Relaxed structures from a DFT study of Ge at the coincidence interface of Ru(0001) with β-Si3N4(0001)

They can include metastable forms and reference structures, such as a clean host or a free molecule. Learned potentials proposed many of the starting structures, and made any amorphous part.

A slab (GeN96Ru150Si72), relaxed in r2SCAN with the first 67 atoms held:
319
Lattice="13.5215 0 0 -6.7608 11.71 0 0 0 35.77" pbc="T T F"
N 11.282 1.07 15.294
N 2.063 1.39 15.295
N 6.953 1.432 15.294
N 4.525 4.998 15.295
N 0.169 5.326 15.295
N 8.827 5.316 15.28
N -2.257 8.893 15.28
N 2.044 9.211 15.294
N 6.948 9.215 15.28
Si 5.221 1.648 15.429
Si -1.186 2.462 15.429
Si 9.543 3.704 15.356
Si -1.563 5.524 15.421
Si 5.563 6.399 15.421
Si 2.723 7.604 15.429
Si 5.194 9.401 15.356
Si -1.219 10.318 15.356
Si -4.003 11.5 15.421
N 4.496 0.027 15.486
N -2.228 3.9 15.486
N 4.488 7.787 15.486
N 9.013 0.001 16.692
Si 10.805 0.17 16.692
Si 7.971 1.469 16.692
N 8.974 2.833 16.679
N 2.252 3.904 16.69
Si 8.375 6.158 16.708
N -4.508 7.808 16.66
Si -2.761 8.08 16.708
Si 7.904 9.185 16.708
Si 1.502 10.075 16.692
N -0.181 10.261 16.679
N 4.724 10.329 16.679
Si 1.597 2.174 16.758
N -0.166 2.264 16.848
N 4.882 2.631 16.848
Si 4.079 4.202 16.758
Si 1.082 5.337 16.758
N 2.041 6.818 16.848
N -2.109 6.414 16.856
N 6.606 6.427 16.856
N -4.501 10.583 16.856
Ru -3.128 5.488 18.645
Ru 6.313 7.772 18.645
Ru -3.189 10.163 18.645
Ru 2.24 0.791 18.666
Ru -0.457 0.888 18.69
Ru 6.22 3.066 18.69
Ru 9.002 3.11 18.708
Ru 4.955 5.45 18.666
Ru 7.588 5.405 18.734
Ru -0.438 5.472 18.666
Ru -1.716 7.775 18.734
Ru 0.995 7.76 18.69
Ru -0.434 10.147 18.708
Ru -5.877 10.243 18.734
Ru 4.95 10.166 18.708
Ru 4.944 0.763 18.763
Ru 3.578 3.05 18.85
Ru -1.814 3.144 18.763
Ru 0.849 3.183 18.85
Ru 2.329 5.48 18.85
Ru -4.508 7.808 18.815
Ru 3.627 7.806 18.763
Ru 7.614 0.785 18.866
Ru 10.392 0.82 18.866
Ru 2.272 10.108 18.866
N 4.504 0.002 6.5
N -2.253 3.905 6.5
N 4.506 7.805 6.5
N 11.256 1.063 6.7
N 2.049 1.435 6.707
N 6.972 1.413 6.7
N 4.492 4.963 6.707
N 0.216 5.315 6.707
N 8.809 5.337 6.695
N -2.268 8.866 6.694
N 2.05 9.237 6.7
N 6.976 9.219 6.694
Si 2.808 0.046 6.945
Si 5.389 1.449 6.946
Si 12.079 2.415 6.946
Si 9.57 3.948 6.934
Si -1.367 5.352 6.945
Si 5.316 6.315 6.945
Si 2.81 7.849 6.946
Si 5.393 9.255 6.934
Si -1.445 10.219 6.934
Si 10.762 0.187 8.049
Si 7.978 1.423 8.05
Si 8.298 6.201 8.046
Si -2.76 7.991 8.046
Si 7.979 9.23 8.046
Si 1.538 10.103 8.05
N 9.013 0.001 8.078
Si 1.537 2.298 8.058
N 9.06 2.85 8.14
N 2.252 3.904 8.087
Si 4.001 4.088 8.058
Si 1.219 5.327 8.058
N -4.508 7.808 8.072
N 4.696 10.245 8.14
N -0.239 10.327 8.14
N 4.695 2.438 8.155
N -0.238 2.522 8.155
N -2.065 6.342 8.151
N 6.522 6.424 8.151
N 2.301 6.753 8.155
N -4.461 10.657 8.151
N 4.505 0.001 9.553
N 11.296 1.002 9.569
N 1.976 1.427 9.576
N 7.005 1.478 9.569
Si 5.247 1.623 9.623
Si -1.221 2.451 9.623
Si 9.491 3.736 9.607
N -2.255 3.905 9.553
N 4.535 4.904 9.576
N 8.737 5.331 9.563
N 0.245 5.382 9.576
Si -1.512 5.526 9.621
Si 5.539 6.354 9.621
Si 2.731 7.639 9.623
N 4.506 7.807 9.553
N -2.226 8.807 9.563
N 1.978 9.233 9.569
N 7.006 9.285 9.563
Si 5.248 9.429 9.606
Si -1.222 10.257 9.607
Si -4.03 11.543 9.621
N 9.013 0.001 11.019
Si 10.769 0.185 11.005
Si 7.976 1.43 11.005
Si 1.533 2.293 11.014
N -0.229 2.472 11.05
N 4.733 2.471 11.05
N 9.014 2.866 11.027
N 2.252 3.904 11.025
Si 4.007 4.087 11.014
Si 1.216 5.333 11.014
Si 8.293 6.198 10.999
N -2.026 6.375 11.047
N 6.531 6.375 11.047
N 2.253 6.769 11.05
N -4.508 7.808 11.005
Si -2.754 7.989 10.999
Si 7.979 9.236 10.999
Si 1.534 10.098 11.005
N -0.229 10.279 11.027
N 4.733 10.277 11.027
N -4.508 10.674 11.047
N 11.291 1.03 12.45
N 6.983 1.459 12.45
N 8.769 5.326 12.44
N -2.237 8.837 12.44
N 2.005 9.224 12.45
N 6.986 9.26 12.44
N 4.503 0.003 12.498
N 2.007 1.421 12.459
Si 5.222 1.619 12.501
Si -1.212 2.475 12.501
Si 9.513 3.72 12.467
N -2.252 3.906 12.498
N 4.526 4.934 12.458
N 0.224 5.359 12.458
Si -1.536 5.52 12.497
Si 5.545 6.377 12.497
Si 2.747 7.619 12.501
N 4.506 7.804 12.498
Si 5.223 9.419 12.467
Si -1.218 10.284 12.467
Si -4.013 11.526 12.497
N 9.013 0.001 13.916
Si 10.776 0.182 13.882
Si 7.975 1.437 13.882
Si 1.537 2.287 13.895
N -0.219 2.465 13.943
N 4.734 2.484 13.943
N 9.02 2.867 13.894
N 2.252 3.905 13.923
Si 4.011 4.094 13.895
Si 1.209 5.333 13.895
Si 8.296 6.196 13.873
N -2.032 6.38 13.94
N 6.539 6.377 13.94
N 2.242 6.764 13.944
N -4.508 7.808 13.895
Si -2.753 7.993 13.873
Si 7.975 9.235 13.873
Si 1.527 10.094 13.882
N -0.233 10.284 13.894
N 4.731 10.272 13.894
N -4.511 10.666 13.94
Ru 0.914 1.54 20.806
Ru 3.59 1.503 20.83
Ru 6.285 1.566 20.815
Ru 11.734 1.575 20.817
Ru -0.495 3.943 20.829
Ru 4.967 3.926 20.808
Ru 7.648 3.888 20.796
Ru 10.339 3.92 20.768
Ru 0.873 6.243 20.807
Ru 9.008 6.203 20.791
Ru 3.661 6.262 20.829
Ru -3.118 8.604 20.791
Ru -0.434 8.584 20.794
Ru 2.26 8.563 20.817
Ru 4.985 8.6 20.768
Ru 7.626 8.611 20.79
Ru -1.807 10.897 20.768
Ru 6.302 10.947 20.795
Ru 8.991 1.581 20.887
Ru 2.252 3.902 20.854
Ru -1.829 6.236 20.87
Ru 6.311 6.272 20.872
Ru -4.49 10.914 20.871
Ru 0.894 10.899 20.888
Ru 3.634 10.938 20.89
Ru 2.247 0.776 22.946
Ru 0.882 3.12 22.95
Ru 3.616 3.113 22.949
Ru -0.457 5.474 22.944
Ru 2.255 5.485 22.947
Ru 4.963 5.468 22.944
Ru 7.664 5.463 22.939
Ru 10.348 5.462 22.946
Ru -1.803 7.813 22.94
Ru 6.312 7.827 22.949
Ru -3.145 10.142 22.946
Ru 7.653 10.152 22.939
Ru 4.961 0.767 22.964
Ru 7.644 0.779 22.959
Ru 10.37 0.797 22.962
Ru 13.063 0.786 22.958
Ru 6.306 3.12 22.953
Ru 9.011 3.146 22.954
Ru 11.7 3.128 22.963
Ru 0.906 7.811 22.953
Ru 3.614 7.822 22.967
Ru 9.011 7.809 22.959
Ru -0.472 10.141 22.954
Ru 2.265 10.143 22.956
Ru 4.975 10.145 22.959
Ru 0.902 1.565 25.109
Ru 3.599 1.563 25.11
Ru 6.305 1.566 25.115
Ru 9.01 1.564 25.111
Ru 11.72 1.562 25.127
Ru -0.451 3.906 25.109
Ru 2.25 3.905 25.088
Ru 4.953 3.907 25.109
Ru 7.659 3.907 25.108
Ru 10.359 3.908 25.112
Ru -1.808 6.247 25.115
Ru 0.898 6.243 25.11
Ru 3.605 6.245 25.111
Ru 9.009 6.246 25.102
Ru 6.308 6.25 25.116
Ru -3.156 8.587 25.101
Ru -0.454 8.586 25.107
Ru 2.251 8.582 25.113
Ru 4.96 8.59 25.111
Ru 7.659 8.59 25.102
Ru -4.508 10.929 25.115
Ru -1.807 10.926 25.111
Ru 0.9 10.929 25.115
Ru 3.604 10.932 25.127
Ru 6.31 10.932 25.122
Ru -0.451 0.783 27.246
Ru 2.254 0.781 27.239
Ru 7.656 0.78 27.243
Ru 10.363 0.783 27.239
Ru -1.807 3.131 27.237
Ru 0.899 3.127 27.243
Ru 3.605 3.124 27.241
Ru 6.303 3.127 27.248
Ru 9.009 3.128 27.243
Ru -0.452 5.469 27.239
Ru 2.251 5.465 27.241
Ru 4.955 5.463 27.236
Ru 7.661 5.467 27.24
Ru 10.359 5.471 27.244
Ru -1.808 7.808 27.241
Ru 6.312 7.808 27.246
Ru -5.856 10.143 27.222
Ru -3.154 10.147 27.243
Ru -0.458 10.148 27.242
Ru 2.246 10.146 27.223
Ru 4.956 10.149 27.239
Ru 4.954 0.78 27.252
Ru 0.895 7.801 27.25
Ru 3.602 7.806 27.254
Ru 9.013 7.803 27.254
Ru 0.916 1.576 29.291
Ru 3.6 1.562 29.29
Ru 6.311 1.565 29.29
Ru 8.993 1.571 29.291
Ru 11.719 1.569 29.329
Ru -0.451 3.904 29.284
Ru 2.251 3.901 29.282
Ru 4.952 3.902 29.289
Ru 7.66 3.902 29.288
Ru 10.359 3.907 29.283
Ru -1.805 6.249 29.293
Ru 0.902 6.244 29.291
Ru 3.606 6.248 29.29
Ru 6.302 6.247 29.295
Ru 9.011 6.244 29.293
Ru -3.154 8.586 29.29
Ru -0.459 8.587 29.288
Ru 2.249 8.582 29.283
Ru 4.959 8.568 29.294
Ru 7.658 8.585 29.286
Ru -4.509 10.934 29.288
Ru -1.807 10.928 29.291
Ru 0.897 10.933 29.283
Ru 3.588 10.929 29.329
Ru 6.321 10.923 29.327
Ge 4.956 11.682 31.26

A slab (GeN96Ru150Si72), relaxed in r2SCAN with the first 67 atoms held:
319
Lattice="13.5215 0 0 -6.7608 11.71 0 0 0 35.77" pbc="T T F"
N 11.282 1.07 15.294
N 2.063 1.39 15.295
N 6.953 1.432 15.294
N 4.525 4.998 15.295
N 0.169 5.326 15.295
N 8.827 5.316 15.28
N -2.257 8.893 15.28
N 2.044 9.211 15.294
N 6.948 9.215 15.28
Si 5.221 1.648 15.429
Si -1.186 2.462 15.429
Si 9.543 3.704 15.356
Si -1.563 5.524 15.421
Si 5.563 6.399 15.421
Si 2.723 7.604 15.429
Si 5.194 9.401 15.356
Si -1.219 10.318 15.356
Si -4.003 11.5 15.421
N 4.496 0.027 15.486
N -2.228 3.9 15.486
N 4.488 7.787 15.486
N 9.013 0.001 16.692
Si 10.805 0.17 16.692
Si 7.971 1.469 16.692
N 8.974 2.833 16.679
N 2.252 3.904 16.69
Si 8.375 6.158 16.708
N -4.508 7.808 16.66
Si -2.761 8.08 16.708
Si 7.904 9.185 16.708
Si 1.502 10.075 16.692
N -0.181 10.261 16.679
N 4.724 10.329 16.679
Si 1.597 2.174 16.758
N -0.166 2.264 16.848
N 4.882 2.631 16.848
Si 4.079 4.202 16.758
Si 1.082 5.337 16.758
N 2.041 6.818 16.848
N -2.109 6.414 16.856
N 6.606 6.427 16.856
N -4.501 10.583 16.856
Ru -3.128 5.488 18.645
Ru 6.313 7.772 18.645
Ru -3.189 10.163 18.645
Ru 2.24 0.791 18.666
Ru -0.457 0.888 18.69
Ru 6.22 3.066 18.69
Ru 9.002 3.11 18.708
Ru 4.955 5.45 18.666
Ru 7.588 5.405 18.734
Ru -0.438 5.472 18.666
Ru -1.716 7.775 18.734
Ru 0.995 7.76 18.69
Ru -0.434 10.147 18.708
Ru -5.877 10.243 18.734
Ru 4.95 10.166 18.708
Ru 4.944 0.763 18.763
Ru 3.578 3.05 18.85
Ru -1.814 3.144 18.763
Ru 0.849 3.183 18.85
Ru 2.329 5.48 18.85
Ru -4.508 7.808 18.815
Ru 3.627 7.806 18.763
Ru 7.614 0.785 18.866
Ru 10.392 0.82 18.866
Ru 2.272 10.108 18.866
Ge 7.216 10.541 5.475
N -2.25 3.913 6.499
N 4.545 7.843 6.489
N -2.345 11.683 6.484
N 11.27 1.078 6.704
N 1.979 1.411 6.725
N 6.899 1.378 6.722
N 4.502 4.996 6.723
N 0.226 5.316 6.691
N 8.808 5.336 6.693
N -2.269 8.841 6.686
N 2.084 9.252 6.692
Si 5.327 9.441 6.716
N 7.02 9.258 6.825
Si -4.137 11.627 6.77
Si 9.573 3.948 6.936
Si -1.354 5.353 6.939
Si 2.849 7.865 6.937
Si -1.49 10.225 6.924
Si 5.309 1.402 6.954
Si 12.088 2.432 6.96
Si 5.318 6.354 6.963
Si 7.945 1.418 8.041
Si 1.227 5.337 8.046
Si -2.726 7.975 8.05
Si 1.53 10.108 8.032
N 9.003 0.01 8.065
Si 10.756 0.199 8.05
Si 1.542 2.304 8.069
N 9.046 2.847 8.13
N 2.256 3.914 8.08
Si 4.003 4.097 8.059
Si 8.303 6.178 8.059
N 2.305 6.767 8.138
N -4.474 7.769 8.1
N -0.254 10.316 8.119
N 4.732 10.28 8.115
N 4.663 2.437 8.158
N -0.238 2.539 8.172
N -2.047 6.331 8.152
N 6.538 6.457 8.156
Si 8.058 9.183 8.188
N -4.474 10.635 8.175
N 4.501 7.811 9.54
N 4.513 0 9.551
N 11.286 1.012 9.57
N 1.984 1.432 9.579
N 6.998 1.48 9.571
Si 5.24 1.625 9.62
Si -1.223 2.454 9.631
Si 9.487 3.725 9.606
N 11.261 3.902 9.555
N 4.542 4.909 9.578
N 8.733 5.319 9.57
N 0.251 5.383 9.569
Si -1.506 5.519 9.623
Si 5.54 6.365 9.623
Si 2.727 7.645 9.613
N -2.217 8.802 9.563
N 1.976 9.241 9.557
N 7.005 9.249 9.593
Si 5.244 9.43 9.567
Si -1.217 10.259 9.598
Si -4.022 11.55 9.601
N 9.013 0 11.015
Si 10.769 0.182 11.001
Si 7.973 1.427 11.004
Si 1.537 2.293 11.015
N 9.011 2.862 11.029
N 2.255 3.907 11.023
Si 4.011 4.089 11.013
Si 1.219 5.334 11.009
Si 8.293 6.196 11.003
N -2.022 6.372 11.045
N 6.532 6.376 11.049
N 2.25 6.775 11.042
N -4.505 7.808 11.011
Si -2.748 7.988 11
Si 7.983 9.24 11.028
Si 1.534 10.099 10.999
N -0.227 10.277 11.022
N 4.742 10.277 11.007
N -4.509 10.681 11.042
N -0.227 2.47 11.054
N 4.735 2.474 11.051
N 11.29 1.027 12.448
N 8.771 5.326 12.442
N -2.235 8.838 12.44
N 2.008 9.226 12.445
N 4.505 0.004 12.497
N 2.011 1.423 12.46
N 6.984 1.455 12.45
Si 5.223 1.619 12.5
Si -1.212 2.472 12.503
Si 9.513 3.718 12.467
N -2.251 3.904 12.498
N 4.525 4.936 12.459
N 0.226 5.357 12.455
Si -1.534 5.518 12.496
Si 5.545 6.378 12.498
Si 2.747 7.621 12.496
N 4.506 7.805 12.492
N 6.985 9.261 12.453
Si 5.221 9.421 12.457
Si -1.216 10.285 12.464
Si -4.012 11.528 12.493
N 9.013 0 13.916
Si 10.776 0.18 13.881
Si 7.975 1.436 13.882
Si 1.538 2.288 13.895
N -0.219 2.464 13.945
N 4.736 2.485 13.943
N 9.019 2.867 13.894
N 2.252 3.905 13.923
Si 4.011 4.094 13.895
Si 1.21 5.333 13.893
Si 8.296 6.196 13.873
N -2.03 6.38 13.939
N 6.539 6.377 13.94
N 2.241 6.766 13.941
N -4.507 7.809 13.896
Si -2.752 7.993 13.872
Si 7.978 9.237 13.879
Si 1.528 10.093 13.88
N -0.232 10.282 13.893
N 4.731 10.271 13.89
N -4.509 10.668 13.939
Ru 0.914 1.539 20.808
Ru 3.59 1.502 20.829
Ru 6.286 1.565 20.815
Ru 11.733 1.576 20.816
Ru -0.495 3.942 20.829
Ru 4.968 3.925 20.808
Ru 7.649 3.887 20.795
Ru 10.34 3.92 20.769
Ru 0.873 6.242 20.806
Ru 9.008 6.202 20.791
Ru 3.66 6.261 20.828
Ru -3.118 8.603 20.791
Ru -0.434 8.584 20.795
Ru 2.259 8.562 20.817
Ru 4.985 8.6 20.769
Ru 7.627 8.61 20.791
Ru -1.807 10.896 20.767
Ru 6.304 10.945 20.794
Ru 8.99 1.58 20.888
Ru 2.252 3.902 20.854
Ru -1.828 6.235 20.871
Ru 6.312 6.271 20.871
Ru -4.489 10.912 20.87
Ru 0.894 10.898 20.888
Ru 3.634 10.937 20.889
Ru 2.248 0.774 22.945
Ru 0.883 3.118 22.949
Ru 3.617 3.111 22.948
Ru -0.456 5.472 22.944
Ru 2.256 5.483 22.948
Ru 4.963 5.466 22.944
Ru 7.664 5.462 22.939
Ru 10.348 5.46 22.947
Ru -1.802 7.812 22.94
Ru 6.311 7.825 22.947
Ru -3.144 10.14 22.947
Ru 7.656 10.15 22.94
Ru 4.962 0.765 22.965
Ru 7.645 0.777 22.958
Ru 10.369 0.796 22.958
Ru 13.065 0.785 22.954
Ru 6.306 3.118 22.953
Ru 9.012 3.145 22.954
Ru 11.701 3.128 22.964
Ru 0.906 7.809 22.953
Ru 3.616 7.819 22.965
Ru 9.013 7.807 22.959
Ru -0.471 10.138 22.954
Ru 2.265 10.141 22.958
Ru 4.976 10.141 22.955
Ru 0.903 1.562 25.111
Ru 3.601 1.56 25.109
Ru 6.306 1.563 25.115
Ru 9.011 1.561 25.114
Ru 11.721 1.561 25.116
Ru -0.451 3.904 25.109
Ru 2.252 3.902 25.088
Ru 4.954 3.904 25.111
Ru 7.658 3.905 25.107
Ru 10.361 3.906 25.112
Ru -1.807 6.244 25.115
Ru 0.899 6.241 25.111
Ru 3.606 6.241 25.11
Ru 6.31 6.247 25.114
Ru 9.01 6.243 25.103
Ru -3.155 8.585 25.102
Ru -0.453 8.584 25.107
Ru 2.25 8.58 25.114
Ru 4.96 8.588 25.113
Ru 7.661 8.588 25.102
Ru -4.507 10.925 25.116
Ru -1.806 10.923 25.113
Ru 0.901 10.926 25.115
Ru 3.604 10.928 25.116
Ru 6.311 10.929 25.109
Ru -0.45 0.779 27.248
Ru 2.252 0.779 27.237
Ru 4.955 0.777 27.25
Ru 7.661 0.778 27.24
Ru 10.364 0.778 27.241
Ru 0.899 3.121 27.241
Ru 3.604 3.119 27.241
Ru 6.307 3.122 27.248
Ru 9.011 3.122 27.241
Ru -0.453 5.461 27.237
Ru 2.252 5.462 27.24
Ru 4.956 5.462 27.236
Ru 7.662 5.464 27.239
Ru 10.362 5.465 27.242
Ru -1.807 7.805 27.24
Ru 0.898 7.802 27.249
Ru 6.311 7.805 27.242
Ru -3.157 10.143 27.242
Ru -0.452 10.144 27.241
Ru 2.252 10.146 27.242
Ru 4.958 10.147 27.241
Ru 7.661 10.144 27.24
Ru 11.716 3.122 27.251
Ru 3.606 7.804 27.251
Ru 9.012 7.804 27.253
Ru 0.899 1.562 29.289
Ru 3.604 1.557 29.288
Ru 6.309 1.561 29.288
Ru 9.012 1.558 29.288
Ru 11.718 1.557 29.288
Ru -0.453 3.9 29.288
Ru 2.253 3.9 29.281
Ru 4.953 3.898 29.288
Ru 7.662 3.901 29.287
Ru 10.363 3.903 29.288
Ru -1.804 6.242 29.293
Ru 0.903 6.241 29.288
Ru 3.604 6.243 29.288
Ru 6.307 6.242 29.293
Ru 9.012 6.242 29.29
Ru -3.157 8.584 29.29
Ru -0.454 8.585 29.288
Ru 2.25 8.582 29.288
Ru 4.959 8.585 29.288
Ru 7.66 8.584 29.29
Ru -4.51 10.928 29.294
Ru -1.806 10.924 29.288
Ru 0.901 10.927 29.288
Ru 3.603 10.928 29.289
Ru 6.31 10.924 29.287

A slab (GeN96Ru149Si72), relaxed in r2SCAN with the first 67 atoms held:
318
Lattice="13.5215 0 0 -6.7608 11.71 0 0 0 35.77" pbc="T T F"
N 11.282 1.07 15.294
N 2.063 1.39 15.295
N 6.953 1.432 15.294
N 4.525 4.998 15.295
N 0.169 5.326 15.295
N 8.827 5.316 15.28
N -2.257 8.893 15.28
N 2.044 9.211 15.294
N 6.948 9.215 15.28
Si 5.221 1.648 15.429
Si -1.186 2.462 15.429
Si 9.543 3.704 15.356
Si -1.563 5.524 15.421
Si 5.563 6.399 15.421
Si 2.723 7.604 15.429
Si 5.194 9.401 15.356
Si -1.219 10.318 15.356
Si -4.003 11.5 15.421
N 4.496 0.027 15.486
N -2.228 3.9 15.486
N 4.488 7.787 15.486
N 9.013 0.001 16.692
Si 10.805 0.17 16.692
Si 7.971 1.469 16.692
N 8.974 2.833 16.679
N 2.252 3.904 16.69
Si 8.375 6.158 16.708
N -4.508 7.808 16.66
Si -2.761 8.08 16.708
Si 7.904 9.185 16.708
Si 1.502 10.075 16.692
N -0.181 10.261 16.679
N 4.724 10.329 16.679
Si 1.597 2.174 16.758
N -0.166 2.264 16.848
N 4.882 2.631 16.848
Si 4.079 4.202 16.758
Si 1.082 5.337 16.758
N 2.041 6.818 16.848
N -2.109 6.414 16.856
N 6.606 6.427 16.856
N -4.501 10.583 16.856
Ru -3.128 5.488 18.645
Ru 6.313 7.772 18.645
Ru -3.189 10.163 18.645
Ru 2.24 0.791 18.666
Ru -0.457 0.888 18.69
Ru 6.22 3.066 18.69
Ru 9.002 3.11 18.708
Ru 4.955 5.45 18.666
Ru 7.588 5.405 18.734
Ru -0.438 5.472 18.666
Ru -1.716 7.775 18.734
Ru 0.995 7.76 18.69
Ru -0.434 10.147 18.708
Ru -5.877 10.243 18.734
Ru 4.95 10.166 18.708
Ru 4.944 0.763 18.763
Ru 3.578 3.05 18.85
Ru -1.814 3.144 18.763
Ru 0.849 3.183 18.85
Ru 2.329 5.48 18.85
Ru -4.508 7.808 18.815
Ru 3.627 7.806 18.763
Ru 7.614 0.785 18.866
Ru 10.392 0.82 18.866
Ru 2.272 10.108 18.866
N 4.504 0.002 6.499
N -2.253 3.906 6.499
N 4.506 7.806 6.499
N 11.256 1.064 6.7
N 2.05 1.437 6.707
N 6.972 1.412 6.7
N 4.492 4.964 6.706
N 0.216 5.314 6.706
N 8.81 5.338 6.694
N -2.268 8.867 6.694
N 2.052 9.238 6.7
N 6.976 9.219 6.694
Si 2.809 0.046 6.944
Si 5.39 1.45 6.945
Si 12.079 2.416 6.945
Si 9.57 3.949 6.933
Si -1.367 5.352 6.944
Si 5.316 6.316 6.944
Si 2.81 7.849 6.945
Si 5.393 9.256 6.933
Si -1.444 10.22 6.933
Si 10.762 0.188 8.05
Si 7.978 1.423 8.05
Si 8.299 6.202 8.046
Si -2.76 7.992 8.046
Si 7.98 9.23 8.046
Si 1.539 10.104 8.05
N 9.013 0.002 8.078
Si 1.538 2.299 8.058
N 9.059 2.851 8.14
N 2.253 3.905 8.088
Si 4.001 4.089 8.058
Si 1.219 5.327 8.058
N -4.508 7.808 8.072
N 4.698 10.247 8.14
N -0.238 10.326 8.14
N 4.697 2.44 8.155
N -0.238 2.521 8.154
N -2.063 6.343 8.151
N 6.522 6.423 8.151
N 2.3 6.754 8.154
N -4.462 10.658 8.151
N 4.505 0.001 9.553
N 11.294 1.004 9.569
N 1.979 1.429 9.576
N 7.005 1.476 9.569
Si 5.248 1.623 9.623
Si -1.221 2.452 9.623
Si 9.491 3.737 9.606
N -2.255 3.905 9.553
N 4.534 4.905 9.576
N 8.739 5.332 9.563
N 0.245 5.38 9.576
Si -1.512 5.527 9.621
Si 5.539 6.354 9.621
Si 2.731 7.639 9.623
N 4.507 7.808 9.553
N -2.227 8.809 9.563
N 1.98 9.235 9.569
N 7.007 9.283 9.563
Si 5.249 9.43 9.606
Si -1.221 10.257 9.606
Si -4.03 11.544 9.621
N 9.013 0.001 11.019
Si 10.769 0.186 11.005
Si 7.976 1.43 11.005
Si 1.534 2.293 11.014
N -0.229 2.47 11.05
N 4.736 2.473 11.05
N 9.012 2.868 11.027
N 2.252 3.905 11.025
Si 4.008 4.088 11.014
Si 1.216 5.333 11.014
Si 8.294 6.198 10.999
N -2.024 6.376 11.047
N 6.531 6.372 11.047
N 2.251 6.771 11.05
N -4.508 7.808 11.005
Si -2.754 7.99 10.999
Si 7.979 9.236 10.999
Si 1.534 10.099 11.005
N -0.229 10.277 11.027
N 4.736 10.279 11.027
N -4.51 10.676 11.047
N 8.771 5.327 12.44
N -2.239 8.839 12.44
N 6.986 9.258 12.44
N 4.503 0.003 12.498
N 11.289 1.031 12.45
N 2.009 1.422 12.459
N 6.984 1.457 12.45
Si 5.223 1.619 12.501
Si -1.212 2.475 12.501
Si 9.513 3.72 12.467
N -2.251 3.907 12.497
N 4.524 4.935 12.459
N 0.224 5.357 12.459
Si -1.535 5.52 12.497
Si 5.545 6.377 12.497
Si 2.747 7.62 12.501
N 4.506 7.804 12.498
N 2.007 9.226 12.45
Si 5.224 9.419 12.467
Si -1.218 10.284 12.467
Si -4.013 11.527 12.497
N 9.013 0.001 13.916
Si 10.776 0.182 13.882
Si 7.976 1.437 13.882
Si 1.538 2.287 13.895
N -0.219 2.464 13.944
N 4.736 2.485 13.944
N 9.019 2.868 13.894
N 2.252 3.905 13.923
Si 4.011 4.094 13.895
Si 1.209 5.333 13.895
Si 8.296 6.196 13.873
N -2.031 6.381 13.94
N 6.539 6.376 13.94
N 2.241 6.765 13.944
N -4.508 7.808 13.895
Si -2.754 7.993 13.873
Si 7.975 9.235 13.873
Si 1.528 10.094 13.882
N -0.233 10.283 13.894
N 4.732 10.273 13.894
N -4.512 10.667 13.94
Ru 0.914 1.537 20.805
Ru 3.59 1.5 20.827
Ru 6.287 1.566 20.814
Ru 11.732 1.576 20.815
Ru -0.498 3.943 20.827
Ru 4.97 3.927 20.805
Ru 7.647 3.888 20.795
Ru 10.341 3.921 20.769
Ru 0.871 6.244 20.804
Ru 9.008 6.204 20.79
Ru 3.662 6.263 20.826
Ru -3.118 8.604 20.79
Ru -0.433 8.584 20.795
Ru 2.259 8.564 20.816
Ru 4.984 8.6 20.77
Ru 7.627 8.611 20.79
Ru -1.807 10.898 20.768
Ru 6.304 10.948 20.793
Ru 8.991 1.581 20.89
Ru 2.252 3.904 20.858
Ru -1.828 6.236 20.876
Ru 6.311 6.272 20.875
Ru -4.489 10.914 20.874
Ru 0.894 10.899 20.889
Ru 3.633 10.937 20.89
Ru 0.885 3.119 22.944
Ru 3.615 3.113 22.944
Ru 2.256 5.484 22.944
Ru 7.665 5.463 22.941
Ru 10.347 5.462 22.949
Ru -1.802 7.814 22.942
Ru 6.311 7.827 22.95
Ru -3.144 10.142 22.948
Ru 7.655 10.151 22.942
Ru 2.248 0.774 22.953
Ru 4.962 0.765 22.964
Ru 7.644 0.778 22.96
Ru 10.37 0.798 22.96
Ru 13.065 0.785 22.954
Ru 6.309 3.12 22.952
Ru 9.012 3.147 22.955
Ru 11.698 3.131 22.963
Ru -0.458 5.474 22.952
Ru 4.965 5.468 22.952
Ru -4.509 7.809 22.962
Ru 0.905 7.813 22.954
Ru 3.617 7.822 22.965
Ru -0.471 10.139 22.955
Ru 2.265 10.141 22.96
Ru 4.976 10.142 22.956
Ru 0.901 1.559 25.1
Ru 3.602 1.557 25.099
Ru 6.304 1.566 25.118
Ru 9.011 1.565 25.114
Ru 11.722 1.563 25.119
Ru -0.456 3.907 25.099
Ru 2.252 3.905 25.1
Ru 4.958 3.907 25.1
Ru 7.658 3.905 25.109
Ru 10.362 3.907 25.114
Ru -1.803 6.244 25.12
Ru 0.894 6.246 25.099
Ru 3.611 6.247 25.098
Ru 6.305 6.245 25.12
Ru 9.01 6.248 25.105
Ru -3.157 8.585 25.104
Ru -0.452 8.585 25.107
Ru 2.25 8.581 25.118
Ru 4.959 8.589 25.113
Ru 7.663 8.588 25.104
Ru -4.508 10.93 25.121
Ru -1.806 10.926 25.112
Ru 0.899 10.926 25.117
Ru 3.607 10.929 25.117
Ru 6.311 10.931 25.109
Ru 2.253 0.782 27.24
Ru 7.664 0.778 27.24
Ru 10.361 0.778 27.24
Ru 0.903 3.124 27.199
Ru 3.6 3.123 27.199
Ru 9.01 3.128 27.245
Ru -0.452 5.463 27.241
Ru 2.252 5.463 27.197
Ru 4.955 5.464 27.241
Ru 7.662 5.465 27.241
Ru 10.362 5.466 27.243
Ru -1.806 7.807 27.241
Ru 6.311 7.808 27.244
Ru -3.156 10.145 27.242
Ru -0.457 10.144 27.245
Ru 4.963 10.148 27.246
Ru 7.66 10.146 27.24
Ru 2.252 10.153 27.241
Ru -0.446 0.783 27.252
Ru 4.951 0.781 27.254
Ru -1.803 3.126 27.254
Ru 6.304 3.126 27.252
Ru 0.897 7.801 27.253
Ru 3.607 7.803 27.255
Ru 9.012 7.807 27.262
Ru 0.878 1.536 29.301
Ru 3.627 1.532 29.301
Ru 6.317 1.556 29.287
Ru 9.012 1.563 29.292
Ru 11.71 1.554 29.287
Ru -0.495 3.897 29.3
Ru 4.995 3.895 29.299
Ru 7.613 3.906 29.291
Ru 10.411 3.907 29.292
Ru -1.803 6.245 29.304
Ru 6.307 6.244 29.304
Ru 9.012 6.247 29.292
Ru 0.891 6.276 29.299
Ru 3.614 6.277 29.3
Ru -0.433 8.544 29.291
Ru 4.938 8.545 29.292
Ru -3.159 8.586 29.291
Ru 2.251 8.597 29.288
Ru 7.663 8.586 29.29
Ru -4.51 10.929 29.303
Ru 0.899 10.926 29.292
Ru 3.604 10.926 29.293
Ru -1.831 10.966 29.292
Ru 6.334 10.968 29.291
Ge 2.251 3.9 29.419
